Within r2SCAN meta-GGA, RuMo3 (space group P4/mmm, tetragonal) (using the Ta3Ru cell parameters) is found to have a basal-plane ρλ of 5.236 10⁻¹⁶ Ω m² and a ρλ along the c-axis of 7.707 10⁻¹⁶ Ω m². SnCuSr (space group P6_3/mmc, hexagonal) was studied in GGA-PBEsol, where its basal-plane ρλ equals 10.40 10⁻¹⁶ Ω m², its ρλ along the c-axis equals 31.18 10⁻¹⁶ Ω m², its isotropic Poisson ratio (VRH) equals 0.318, its polycrystalline P-wave velocity equals 3.591 km s⁻¹, its speed of sound (shear waves, polycrystal) equals 1.855 km s⁻¹ and its elastic Debye temperature θD equals 207.9 K. MgRhNi2C (space group P4/mmm) (on the lattice of MgCoNi2C) was studied in r2SCAN meta-GGA, where its basal-plane ρλ equals 18.90 10⁻¹⁶ Ω m² and its ρλ along the c-axis equals 10.11 10⁻¹⁶ Ω m². Hf2Te (space group I4/mmm, tetragonal) (using the Ti2Te cell parameters) was studied in GGA-PBEsol, where its basal-plane ρλ equals 10.83 10⁻¹⁶ Ω m² and its ρλ along the c-axis equals 7.910 10⁻¹⁶ Ω m². Within r2SCAN meta-GGA, ZnZr2Si (space group P4/mmm, tetragonal) is found to have a basal-plane ρλ of 7.568 10⁻¹⁶ Ω m² and a ρλ along the c-axis of 21.40 10⁻¹⁶ Ω m². Within optPBE-vdW, GaNiMo (space group I4mm, tetragonal) (using the TaNiGa cell parameters) is found to have a basal-plane ρλ of 8.941 10⁻¹⁶ Ω m² and a ρλ along the c-axis of 15.15 10⁻¹⁶ Ω m². CuPt2Si (space group P4/mmm, tetragonal) was studied in r2SCAN meta-GGA, where its basal-plane ρλ equals 11.52 10⁻¹⁶ Ω m² and its ρλ along the c-axis equals 10.62 10⁻¹⁶ Ω m². Within r2SCAN meta-GGA, LaCuAs2 (space group R-3m) (on the lattice of LaIrAs2) is found to have a basal-plane ρλ of 7.898 10⁻¹⁶ Ω m² and a ρλ along the c-axis of 10.66 10⁻¹⁶ Ω m². Within GGA-PBEsol, HfZr2Ag (space group P4/mmm) is found to have a basal-plane ρλ of 13.77 10⁻¹⁶ Ω m², an isotropic Poisson ratio (VRH) of 0.309, a polycrystalline P-wave velocity of 4.345 km s⁻¹, a speed of sound (shear waves, polycrystal) of 2.286 km s⁻¹ and an elastic Debye temperature θD of 277.4 K. AgBaN2 (space group P4/mmm, tetragonal) (using the BaAgO2 cell parameters) was studied in GGA-PBEsol, where its basal-plane ρλ equals 7.055 10⁻¹⁶ Ω m² and its ρλ along the c-axis equals 12.24 10⁻¹⁶ Ω m². Within GGA-PBEsol, WO2 (space group Fm-3m, cubic) ((001) plane strained biaxially by -1%) is found to have a basal-plane ρλ of 6.412 10⁻¹⁶ Ω m², a ρλ along the c-axis of 6.625 10⁻¹⁶ Ω m², a strain-induced change in total energy of -0.179 meV atom⁻¹ and an average in-plane stress (σxx + σyy)/2 (tensile > 0) of 0.068 GPa. Within GGA-PBEsol, Sc3Al (space group I4/mmm) (on the lattice of Sc3Ga) is found to have a basal-plane ρλ of 19.80 10⁻¹⁶ Ω m² and a ρλ along the c-axis of 12.05 10⁻¹⁶ Ω m². Al2ZnMgSr (space group I-4m2, tetragonal) was studied in GGA-PBEsol, where its basal-plane ρλ equals 15.48 10⁻¹⁶ Ω m², its ρλ along the c-axis equals 11.18 10⁻¹⁶ Ω m², its isotropic Poisson ratio (VRH) equals 0.258, its polycrystalline P-wave velocity equals 4.997 km s⁻¹, its speed of sound (shear waves, polycrystal) equals 2.852 km s⁻¹ and its elastic Debye temperature θD equals 333.6 K. InZnHf2 (space group P4/mmm, tetragonal) was studied in GGA-PBEsol, where its basal-plane ρλ equals 8.899 10⁻¹⁶ Ω m², its isotropic Poisson ratio (VRH) equals 0.300, its polycrystalline P-wave velocity equals 3.949 km s⁻¹, its speed of sound (shear waves, polycrystal) equals 2.110 km s⁻¹ and its elastic Debye temperature θD equals 262.8 K. Within GGA-PBEsol, Ni3AuSn2 (space group P-3m1) is found to have a basal-plane ρλ of 9.490 10⁻¹⁶ Ω m², a ρλ along the c-axis of 13.53 10⁻¹⁶ Ω m², an isotropic Poisson ratio (VRH) of 0.385, a polycrystalline P-wave velocity of 4.266 km s⁻¹, a speed of sound (shear waves, polycrystal) of 1.844 km s⁻¹ and an elastic Debye temperature θD of 253.8 K. Within r2SCAN meta-GGA, Li (space group Im-3m, cubic) (under uniaxial strain of -1.2% in the [001] direction) is found to have a basal-plane ρλ of 9.676 10⁻¹⁶ Ω m², a ρλ along the c-axis of 9.655 10⁻¹⁶ Ω m², a strain-induced change in total energy of -0.028 meV atom⁻¹ and a uniaxial normal stress (compression negative) of 0.041 GPa. NiCuTe (space group P4/nmm) was studied in GGA-PBEsol, where its basal-plane ρλ equals 11.73 10⁻¹⁶ Ω m², its ρλ along the c-axis equals 13.08 10⁻¹⁶ Ω m², its isotropic Poisson ratio (VRH) equals 0.349, its polycrystalline P-wave velocity equals 4.312 km s⁻¹, its speed of sound (shear waves, polycrystal) equals 2.078 km s⁻¹ and its elastic Debye temperature θD equals 278.9 K. Within DFT-LDA, alpha-Ca (under uniaxial strain of +3% in the [111] direction) is found to have a basal-plane ρλ of 13.92 10⁻¹⁶ Ω m², a ρλ along the c-axis of 16.39 10⁻¹⁶ Ω m², a strain-induced change in total energy of 3.240 meV atom⁻¹ and a uniaxial normal stress (compression negative) of 1.063 GPa. CuRuBaGe2 (space group I-4m2, tetragonal) was studied in GGA-PBEsol, where its basal-plane ρλ equals 14.10 10⁻¹⁶ Ω m², its ρλ along the c-axis equals 39.91 10⁻¹⁶ Ω m², its isotropic Poisson ratio (VRH) equals 0.296, its polycrystalline P-wave velocity equals 3.852 km s⁻¹, its speed of sound (shear waves, polycrystal) equals 2.074 km s⁻¹ and its elastic Debye temperature θD equals 251.9 K. ZrLuN2 (space group R-3m, rhombohedral) was studied in r2SCAN meta-GGA, where its basal-plane ρλ equals 11.17 10⁻¹⁶ Ω m² and its ρλ along the c-axis equals 11.20 10⁻¹⁶ Ω m². Zn2HfGe (space group P4/mmm, tetragonal) was studied in r2SCAN meta-GGA, where its basal-plane ρλ equals 10.23 10⁻¹⁶ Ω m² and its ρλ along the c-axis equals 12.26 10⁻¹⁶ Ω m². Pt2NbMg (space group P4/mmm, tetragonal) was studied in r2SCAN meta-GGA, where its basal-plane ρλ equals 12.89 10⁻¹⁶ Ω m² and its ρλ along the c-axis equals 12.78 10⁻¹⁶ Ω m². Within GGA-PBEsol, NiCuCaP2 (space group I-4m2, tetragonal) is found to have a basal-plane ρλ of 17.62 10⁻¹⁶ Ω m², a ρλ along the c-axis of 15.65 10⁻¹⁶ Ω m², an isotropic Poisson ratio (VRH) of 0.243, a polycrystalline P-wave velocity of 6.503 km s⁻¹, a speed of sound (shear waves, polycrystal) of 3.788 km s⁻¹ and an elastic Debye temperature θD of 515.3 K. RuNiLaGe2 (space group I-4m2, tetragonal) was studied in GGA-PBEsol, where its basal-plane ρλ equals 21.17 10⁻¹⁶ Ω m², its ρλ along the c-axis equals 9.863 10⁻¹⁶ Ω m², its isotropic Poisson ratio (VRH) equals 0.277, its polycrystalline P-wave velocity equals 5.037 km s⁻¹, its speed of sound (shear waves, polycrystal) equals 2.796 km s⁻¹ and its elastic Debye temperature θD equals 356.4 K.